Simulation summary

| Crystal | Symmetry | Case | Theory | Remark | Result |
|---|---|---|---|---|---|
| rutile germania | P42/mnm, #136 | point defect Fe_Ge, charge 0, spin 1, about D2h symmetry, nucleus: O with 3 Ge at 1.87 to 1.91 Å, 3.35 Å from the atom with the most spin, mean of 4 alike | PBEsol on HSE06 geometries | - | isotropic ¹⁷O hyperfine coupling a 0.06 MHz; axial ¹⁷O hyperfine coupling b (A∥ = a + 2b) -0.30 MHz; quadrupole coupling eQVzz/h of ¹⁷O 7.86 MHz; net spin on the atom (in its Voronoi cell) 0.001 electrons |
| reaction MoH2(Cp)* → MoH2* + (Cp)* on Mo/Si-terminated tetragonal MoSi2(110) | - | - | rev-vdW-DF2 | - | Mo-C distance in the transition state (breaking bond) 2.99 Å; magnitude of the transition state's imaginary frequency (rigid slab) 57 cm-1; net Bader charge on the adsorbate in the transition state -1.04 e; zero-point correction to the forward barrier -0.07 eV |
| reaction Hf(N(CH3)2)2CpN* + H* → Hf(N(CH3)2)CpN* + HN(CH3)2* on Hf/N-terminated HfN(100) | - | - | r2SCAN+rVV10//rev-vdW-DF2 | this method puts whole depositions too far uphill | reaction energy (each species adsorbed separately) 0.54 eV |
| rutile titania | - | point defect Co_Ti, charge 0, spin 1/2, about C1 symmetry, nucleus: Co with 6 O at 1.85 to 1.91 Å, part of the defect and with the most spin | r2SCAN on HSE06 geometries | not checked against measurements; a lower, rearranged state exists | quadrupole coupling eQVzz/h of ⁵⁹Co -110 MHz |
| amorphous InGaO_x (In/Ga = 2/1) | - | In atom (with a share of the trapped electrons; neighbours O at 2.06, 2.11 and 2.13 Å; nearest metal Ga at 2.64 Å; 5.34 Å from the defect) at interstitial H (charge -1; as a hydroxyl; nearest metals In at 2.5 Å, In at 2.7 Å, In at 2.7 Å, In at 2.7 Å and In at 2.8 Å) | r²SCAN | a learned potential made the glass; metals trap two of the electrons, and in HSE06 such forms are almost never as stable as charge +1; includes a lasting rearrangement of the glass | gain of s electrons in the atom's sphere (relative to the same atom without the defect) 0.11 |
| Ge (Fd-3m) with V on 1.56% of the Ge sites (6.8×10²⁰ cm⁻³) | - | periodic array of neutral dopants, at the undoped r2SCAN lattice, no spin-orbit coupling, conduction band edge taken at L | HSE06 on r2SCAN geometries | not checked against measurements | number of free holes per dopant 1 |
| hydroxylated monoclinic ZrO2(001) (7.5 bridging OH per nm²) with adsorbed CF2 | - | molecularly adsorbed at 0.93 per nm² | r2SCAN+rVV10 | at best metastable, as a reacted form is lower in r2SCAN+rVV10 | deformation energy of the surface 1.04 eV; deformation energy of the adsorbate 0.28 eV; interaction energy of the deformed adsorbate and surface -2.85 eV; nonlocal dispersion term of the adsorption energy -0.21 eV; zero-point energy change on adsorption 0.10 eV; highest harmonic wavenumber of the adsorbate 1069 cm-1 |
| restructured form of amorphous SiO2 with F | - | one impact of a neutral 25 eV Kr atom, incidence along the surface normal, lateral distance 0.56 Å to the F atom 1.4 Å below the top and 0.92 Å to the Si atom 2.3 Å below the top, slab temperature 0 K | r2SCAN+rVV10 on r2SCAN geometries | not checked against measurements; the slab is thin for this impact; one trajectory, not a mean; a learned potential made the glass | lasting energy change (of the relaxed slab and whatever left it, at rest, over the untouched slab and the free projectile) 3.92 eV |
| reaction AlH3(N(CH3)3)* → AlH2(N(CH3)3)* + H* on Al/Co-terminated CoAl(110) precovered with 6.6 CO per nm² | - | in-plane cell area 0.91 nm² | harmonic transition-state theory on RPBE//rev-vdW-DF2 | the saddle has no imaginary mode on a rigid slab; may be too fast, as any rise to the separated fragments isn't counted | log10 of the forward rate constant in s⁻¹ (200 °C) 2.5; log10 of the forward rate constant in s⁻¹ (300 °C) 4.3; log10 of the forward rate constant in s⁻¹ (400 °C) 5.5; log10 of the reaction probability per collision from the gas (300 °C, if the layer doesn't block it) -2.1 |
| polar Pca2_1 HfO2(001) slab between the (110) faces of two molybdenum electrodes shorted together | - | 8 cation planes thick, bcc Mo strained to fit the film, abrupt single-domain model, polarization counted from cubic fluorite, with 1/2 O removed for each outermost cation at its top interface, polarized toward the top interface | r2SCAN+rVV10 | the same calculation in HSE06 missed its lab check | electron barrier (interface that the polarization points away from) 1.76 eV; electron barrier (interface that the polarization points toward) 0.99 eV; hole barrier (interface that the polarization points away from) 3.17 eV; hole barrier (interface that the polarization points toward) 3.95 eV |
| bare β-Ga2O3(010) | - | C atom (in C6H18HfN3; bonded to 3 H and N; 2.0 Å above the adsorbate-free surface's top heavy atom; one of 5 alike) of the adsorbed product of the step Hf(NMe2)4 → Hf(NMe2)3* + NMe2*, coverage 0.73 per nm² | HSE06 ΔSCF on r2SCAN+rVV10 geometries | not checked against measurements; the surface is metastable, as it has a lower form; the product may have lower forms | core-level C 1s binding-energy shift (relative to C bonded to 3 H and N in gaseous Hf(NMe2)4, a mean over 8 such atoms) 0.63 eV |
| Ir(acac)3 on the Si-covered Ir(211) surface (Si coverage 2.2 nm⁻²) | - | 1.82 nm² cell, acac: acetylacetonate | r2SCAN+rVV10//rev-vdW-DF2 | the same calculation in rev-vdW-DF2 missed its lab check on clean surfaces | adsorption energy (negative if bound) -3.72 eV; change in adsorption energy from the clean surface (positive if weaker) 0.27 eV |